DFT results

Formula; Space group; Theory; Remark; E_f [eV/atom]
Cd4O2TeSe; I-4; revTPSS; doubtful: it includes the strain energy of another functional's geometry; -0.6